{"formula": "Mo2 Ti1", "sg": "#69", "case": "+2% uniaxial strain parallel to [010]", "xc": "EAM (force field)", "volume [Å³ per atom]": 16.3}